Computed values

When PbSiC2 (space group P3m1) is calculated with GW (G0W0 from PBE), the theoretical bandgap energy is 1.11 eV. We ran GW (G0W0 from PBEsol) on TiSiO4 (space group P63mc) (+1% biaxial strain in the (0001) plane) and found that its theoretical bandgap energy is 7.11 eV. We ran r2SCAN+rVV10 on ZnCo2Ge (space group Fm-3m) and found that its theoretical bandgap energy is 0.00 eV. When Hf2SrBaO6 (space group P4/mmm) (+1.6% biaxial strain parallel to (110)) is calculated with PBEsol, the theoretical bandgap energy is 3.39 eV. When GeSi2N4 (space group Pm) (+2% biaxial strain parallel to (001)) is calculated with HSE06@PBE, the theoretical bandgap energy is 4.50 eV. When Cd2SeTe (space group R3m) is calculated with PBE0@PBE, the theoretical bandgap energy is 1.61 eV. We ran LDA on Ba2ZnWO6 (space group Fm-3m) (+2.4% uniaxial strain along [110]) and found that its theoretical bandgap energy is 2.87 eV. When Cd2TiGeO6 (space group R3) is calculated with PBE+U, the theoretical bandgap energy is 2.20 eV. We ran r2SCAN+rVV10 on PtTiS2Se2 (space group C2/m) (in the SnPtS2Se2 lattice) and found that its theoretical bandgap energy is 0.00 eV. We ran GLLB-SC on ZnPbSSe (space group R3m) and found that its theoretical bandgap energy is 2.23 eV. We ran HSE06@PBE on Al2InPAs2 (space group Imm2) and found that its theoretical bandgap energy is 1.99 eV. When LiCuS (space group P63/mmc) (+3% biaxial strain in the (0001) plane, other dimensions held) is calculated with HSE06, the theoretical bandgap energy is 1.49 eV. Experiment gives LiCuS (phase not stated) an optical gap of 2.5 eV (assuming forbidden direct transition, sputtered film, optical transmission and reflection). When γ-CuBr is calculated with GW (G0W0 from PBE), the theoretical bandgap energy is 1.31 eV. Experimentally, it has a band gap of 2.94 eV (298 K). We ran PBEsol on GeSi2O6 (space group C222) (+3% (001) biaxial strain, out-of-plane dimension fixed) and found that its theoretical bandgap energy is 4.15 eV. When SnC (space group P63mc) is calculated with HSE06@PBE, the theoretical bandgap energy is 1.59 eV. When Al2TeS (space group Fmmm) (under 1 GPa) is calculated with PBEsol, the theoretical bandgap energy is 0.00 eV. When MgSnO2 (space group P4mm) is calculated with PBE0@PBE, the theoretical bandgap energy is 3.00 eV. We ran PBE on Ga3N2As (space group I-4m2) (-4.5% (100) biaxial strain, out-of-plane dimension fixed) and found that its theoretical bandgap energy is 0.00 eV. We ran r2SCAN0 on PbGeSiO6 (space group P2) (on the lattice of SnGeSiO6) and found that its theoretical bandgap energy is 4.10 eV. When Y2SeTe2 (space group P-6m2) (on the lattice of Y2STe2) is calculated with HSEsol, the theoretical bandgap energy is 1.22 eV. When GaInAl2O6 (space group P-3m1) (+0.8% biaxial strain parallel to (0001)) is calculated with HSE06@PBE, the theoretical bandgap energy is 3.96 eV. When Cu5Pt (space group P-3m1) (in the NiCu5 lattice) is calculated with PBEsol, the theoretical bandgap energy is 0.00 eV. We ran PBE on CoB (space group Pnma) (+2% strain along [100], no Poisson relaxation) and found that its theoretical bandgap energy is 0.00 eV. When unstrained CoB (Pnma) is measured, the band gap is 0 eV (a metal, no gap). We ran HSE06@PBE on a free-standing 2D crystal of BiSbGa2Te6 (both in-plane lattice constants changed by +6%) and found that its theoretical bandgap energy is 0.79 eV.